Simulation summary

| compound | symmetry | functional | E_f [eV/atom] | expt. |
|---|---|---|---|---|
| ZrZnAlGe | Pmmm | r2SCAN | -0.4 | - |
| ZrCuH | No. 129 | r2SCAN | -0.4 | - |
| Y6Mg6N4Se7Br2F2 | No. 12 | r2SCAN | -2.0 | - |
| FeRuP | No. 189 | r2SCAN | -0.4 | - |
| KLaTeO5 | No. 62 | r2SCAN | -2.2 | - |
| MgZnO2 | No. 166 | r2SCAN | -2.3 | - |
| KLaSe2 | No. 166 | r²SCAN+rVV10 | -2.1 | - |
| Cs3Sc8Zr4O8N8 | No. 166 | r²SCAN+rVV10 | -2.7 | - |
| Sr7Ru12O36(O2)2 | No. 2 | r2SCAN | -1.6 | - |
| ScTi6TaN8 | Fm-3m | revTPSS | -1.8 | - |
| Ta3WSe8 | No. 8 | r²SCAN+rVV10 | -0.9 | - |
| Ga4(OH)8Cl3F | No. 1 | r2SCAN | -1.5 | - |
| CsIr2B2 | No. 139 | r²SCAN+rVV10 | -0.3 | - |
| CuPtO2 | Pmna | r2SCAN | -0.7 | - |
| PtO | P42/mmc | r2SCAN | -0.4 | formation enthalpy = -71.2 kJ/mol (298 K) |
| PtSb32O47 | P1 | r²SCANh | -1.3 | - |